Relaxed structures from a DFT study of the reaction O-H* + ZnCl2 → O-ZnCl* + HCl (first ligand exchange) on hydroxylated β-Ga2O3(010), with 5.8 terminal OH and 5.8 bridging OH per nm²

They can include metastable forms and reference structures, such as a clean host or a free molecule. Learned potentials proposed many of the starting structures, and made any amorphous part.

A slab (ClGa48H31O88Zn), relaxed in r2SCAN+rVV10 with the first 64 atoms held:
169
Lattice="11.595 0 0 -2.9132 11.8541 0 0 0 27.5" pbc="T T F"
H 0.086 2.013 6
H 5.877 2.017 6.003
H 3.481 5.823 6.08
H 9.279 5.826 6.08
H 0.776 6.104 6.14
H 6.575 6.106 6.142
H 3.143 9.469 6.338
H 8.938 9.467 6.337
O 2.661 6.245 6.366
O 8.458 6.245 6.366
O -0.102 5.953 6.536
O 5.697 5.956 6.538
O 2.764 10.25 6.752
O 8.56 10.249 6.751
O -0.211 1.915 6.909
O 5.583 1.913 6.912
H -0.789 7.461 7.335
H 5.008 7.463 7.335
H 4.661 0.448 7.402
H 10.461 0.448 7.402
H -1.98 11.414 7.382
H 3.818 11.414 7.382
H 4.384 3.201 7.571
H 10.173 3.206 7.567
Ga 0.117 4.928 8.009
Ga 5.914 4.929 8.009
Ga 2.827 6.977 7.999
Ga 8.624 6.977 8
O 1.466 0.061 8.066
O 7.263 0.062 8.067
O -1.32 7.886 8.054
O 4.477 7.888 8.054
O 1.3 11.826 8.139
O 7.098 11.827 8.137
O 1.547 3.789 8.156
O 7.344 3.789 8.156
O 4.306 3.982 8.153
O 10.102 3.983 8.155
O 1.374 8.075 8.207
O 7.172 8.075 8.207
Ga 1.709 9.922 8.244
Ga 7.506 9.922 8.244
Ga 1.116 1.959 8.26
Ga 6.912 1.959 8.261
Ga 2.921 4.041 9.534
Ga 8.717 4.042 9.535
Ga 4.236 1.049 9.645
Ga 10.034 1.049 9.644
O 2.686 2.036 9.598
O 8.483 2.036 9.598
O 0.06 5.902 9.586
O 5.857 5.903 9.587
O 2.857 5.961 9.554
O 8.654 5.961 9.555
Ga -0.029 7.827 9.558
Ga 5.768 7.827 9.558
O 0.17 9.835 9.603
O 5.967 9.835 9.604
Ga -1.381 10.825 9.586
Ga 4.416 10.825 9.587
O 2.834 9.941 9.747
O 8.632 9.941 9.747
O 0.026 1.931 9.768
O 5.823 1.93 9.769
O 4.146 3.975 11.05
O -1.286 7.873 11.045
O 4.505 7.892 11.046
O 7.339 3.844 11.133
O 1.539 3.851 11.136
O 9.942 3.98 11.064
Ga -0.042 4.838 11.071
Ga 5.761 4.833 11.063
Ga 2.904 7.004 11.068
Ga 8.695 7.003 11.071
O 1.332 8.011 11.141
O 7.131 8.016 11.136
O 4.277 0.048 11.189
O 10.077 0.047 11.186
Ga 1.325 1.871 11.223
Ga 7.128 1.871 11.218
Ga 1.55 9.992 11.211
Ga 7.352 9.991 11.215
O -1.399 11.817 11.155
O 4.395 11.815 11.157
Ga 2.974 4.046 12.562
Ga 8.78 4.042 12.594
O 0.052 5.889 12.583
O 5.83 5.901 12.552
O 2.833 5.971 12.591
O 8.614 5.961 12.585
Ga -0.11 7.809 12.564
Ga 5.678 7.817 12.57
O 5.899 9.801 12.643
Ga 4.349 1.07 12.727
Ga 10.154 1.058 12.73
O 0.167 1.928 12.748
O 5.968 1.926 12.748
O 2.769 2.058 12.657
O 8.577 2.051 12.656
O 0.099 9.801 12.652
O 2.712 9.931 12.74
O 8.517 9.952 12.745
Ga -1.466 10.818 12.712
Ga 4.328 10.803 12.708
O 4.254 3.991 14.01
O -1.39 7.828 14.022
O 10.031 4.043 14.077
Ga 0.042 4.87 14.099
Ga 5.863 4.862 14.067
Ga 8.612 6.949 14.126
Ga 2.85 6.997 14.118
O 4.412 7.904 14.066
O 7.087 7.974 14.134
Ga 7.232 1.885 14.235
O 1.6 3.887 14.183
O 7.433 3.901 14.154
O 1.258 7.942 14.17
Ga 1.454 9.961 14.225
Ga 7.256 9.969 14.235
O 4.292 0.039 14.254
O 10.075 0.033 14.254
Ga 1.412 1.895 14.267
O -1.421 11.834 14.263
O 4.37 11.808 14.261
Ga 3.181 4.006 15.52
O 5.764 5.933 15.488
Ga 5.641 7.796 15.521
Ga -0.291 7.873 15.528
O 8.577 2.145 15.626
O 2.826 2.16 15.631
Ga 8.899 4.015 15.627
O 2.774 5.914 15.648
O 0.059 9.714 15.587
O 5.858 9.674 15.597
O 0.037 1.958 15.67
O 5.847 2.054 15.654
O 0.167 5.939 15.657
O 8.629 5.942 15.688
O 2.758 9.843 15.725
O 8.555 9.91 15.749
Ga 4.268 1.037 15.808
Ga 10.012 1.028 15.82
Ga -1.39 10.819 15.815
Ga 4.405 10.763 15.801
H 1.834 5.967 15.939
H -0.068 2.767 16.209
H -0.364 5.432 16.342
H 9.157 6.435 16.377
H 6.344 2.148 16.482
H 2.23 10.204 16.467
H 8.015 10.324 16.466
O 10.37 4.082 16.84
O -1.309 7.531 17.034
O 3.991 4.217 17.229
O 4.489 0.073 17.319
Zn 5.571 5.432 17.317
O 7.304 11.833 17.277
O 5.343 7.419 17.379
O -1.188 11.551 17.444
O 4.505 11.592 17.396
H -1.662 8.314 17.468
H 0.927 0.156 17.731
H 4.106 3.391 17.709
H 6.434 11.705 17.691
H 0.693 11.757 17.695
H 3.625 11.785 17.748
H 10.089 4.11 17.76
Cl 7.264 4.103 17.927
H 5.414 8.1 18.052
